| compound | system | theory | result |
|---|---|---|---|
| gaseous InEtCl2 | name: dichloro(ethyl)indium | ωB97M-V without VV10//ωB97X-D3(BJ) | permanent dipole moment 3.93 D |
| gaseous CH3CF2CH3 | name: 2,2-difluoropropane | ωB97M-V without VV10//ωB97X-D3(BJ) | permanent dipole moment 2.42 D; static isotropic electronic polarizability α<sub>iso</sub> 6.15 Å³ |
| gaseous Ta(tBu-amd)2(NtBu)Br | from the crystal with space group P21/c, 4 formula units per primitive cell, an ordered model of a disordered crystal | rev-vdW-DF2 | permanent dipole moment 4.80 D; mean Ta-Br bond length 2.558 Å; mean Ta-N bond length 2.146 Å |
| gaseous HN3 | name: hydrazoic acid | ωB97M-V without VV10//ωB97X-D3(BJ) | permanent dipole moment 1.69 D; static isotropic electronic polarizability α<sub>iso</sub> 3.79 Å³ |
| gaseous Hf(OC6H5)(CH3O)3 | - | ωB97X-D3(BJ) | total dipole moment 1.90 D |
| gaseous Ni(PF3) | name: (trifluorophosphine)nickel | ωB97M-V without VV10//ωB97X-D3(BJ) | permanent dipole moment 3.70 D |
| V–Ge pair (neutral atoms, isolated) | sign convention: + for a positive Ge end, state: lowest found | scalar-relativistic r²SCAN | dipole moment at R = 2 Å -2.81 D; dipole moment at R = 2.2 Å -3.14 D |
| an isolated pair of neutral P and V atoms | lowest electronic state found, positive if the V end is positive | scalar-relativistic r²SCAN | dipole moment at R = 1.6 Å 2.49 D; dipole moment at R = 1.8 Å 3.41 D; dipole moment at R = 2 Å 4.01 D |
| gaseous SiH2I | name: iodosilyl radical | ωB97M-V without VV10//ωB97X-D3(BJ) | permanent dipole moment 0.93 D |
| gaseous SnHCl3 | - | ωB97X-D3(BJ) | total dipole moment 2.09 D |
| gaseous CrO2Br2 | - | PBE0-D3(BJ) | dipole moment μ 1.08 D; highest occupied molecular orbital (HOMO) energy -9.01 eV; theoretical ΔE<sub>HOMO</sub>-LUMO 4.13 eV; zero-point vibrational energy 24.9 kJ/mol; S⦵(298 K) 348 J/(mol K); harmonic wavenumber of the strongest infrared band 1128 cm-1 |
| gaseous GaCl3(OMe2) | name: trichloro(dimethyl ether)gallium | ωB97M-V without VV10//ωB97X-D3(BJ) | permanent dipole moment 5.71 D |
| Cu–Ba pair (neutral atoms, isolated) | sign convention: + for a positive Ba end, state: lowest found | scalar-relativistic r²SCAN | dipole moment at R = 0.7 Å 3.33 D; dipole moment at R = 0.8 Å 2.49 D; dipole moment at R = 0.9 Å 2.99 D; dipole moment at R = 1 Å 4.15 D; dipole moment at R = 1.1 Å 5.15 D; dipole moment at R = 1.2 Å 5.83 D |
| an isolated pair of neutral Ca and Kr atoms | lowest electronic state found, positive if the Kr end is positive | scalar-relativistic r²SCAN | dipole moment at R = 0.25 Å 2.87 D; dipole moment at R = 0.3 Å 2.22 D; dipole moment at R = 0.35 Å 1.49 D; dipole moment at R = 0.4 Å 1.77 D; dipole moment at R = 0.45 Å -2.24 D; dipole moment at R = 0.5 Å -2.07 D |
| gaseous IrH2 | name: iridium dihydride | ωB97M-V without VV10//ωB97X-D3(BJ) | permanent dipole moment 2.06 D |
| Tc–In pair (neutral atoms, isolated) | sign convention: + for a positive In end, state: lowest found | scalar-relativistic r²SCAN | dipole moment at R = 0.8 Å -5.18 D; dipole moment at R = 0.9 Å -5.83 D; dipole moment at R = 1 Å -6.38 D; dipole moment at R = 1.1 Å -6.13 D; dipole moment at R = 1.2 Å -5.18 D; dipole moment at R = 1.3 Å -4.17 D |
| gaseous SnMe3(NEt2) | - | PBE0-D3(BJ) | dipole moment μ 0.64 D; highest occupied molecular orbital (HOMO) energy -5.65 eV; theoretical ΔE<sub>HOMO</sub>-LUMO 5.31 eV; zero-point vibrational energy 646.6 kJ/mol; S⦵(298 K) 523 J/(mol K); harmonic wavenumber of the strongest infrared band 775 cm-1 |
| gaseous BF2(NH3) | name: amminedifluoroboron | ωB97M-V without VV10//ωB97X-D3(BJ) | permanent dipole moment 5.71 D |
| gaseous Ga(OAc) | - | PBE0-D3(BJ) | dipole moment μ 0.58 D; highest occupied molecular orbital (HOMO) energy -6.96 eV; theoretical ΔE<sub>HOMO</sub>-LUMO 5.50 eV; zero-point vibrational energy 132.5 kJ/mol; S⦵(298 K) 336 J/(mol K); harmonic wavenumber of the strongest infrared band 1516 cm-1 |
| gaseous VO(OH)2 | name: dihydroxooxovanadium | ωB97M-V without VV10//ωB97X-D3(BJ) | permanent dipole moment 0.27 D |
| an isolated pair of neutral Cd and Ba atoms | lowest electronic state found, positive if the Ba end is positive | scalar-relativistic r²SCAN | dipole moment at R = 1.4 Å 7.29 D; dipole moment at R = 1.5 Å 7.65 D; dipole moment at R = 1.6 Å 7.83 D; dipole moment at R = 1.8 Å 7.89 D; dipole moment at R = 2 Å 7.83 D; dipole moment at R = 2.2 Å 7.78 D |
| gaseous ScH(MeCp)2 | - | ωB97X-D3(BJ) | total dipole moment 2.06 D |
| gaseous GaF | - | PBE0-D3(BJ) | dipole moment μ 2.36 D; highest occupied molecular orbital (HOMO) energy -7.95 eV; theoretical ΔE<sub>HOMO</sub>-LUMO 6.53 eV; zero-point vibrational energy 3.6 kJ/mol; S⦵(298 K) 228 J/(mol K); harmonic wavenumber of the strongest infrared band 610 cm-1 |
| gaseous Ru(acac)2(CO) | acac: acetylacetonate | ωB97X-D3(BJ) | total dipole moment 1.75 D |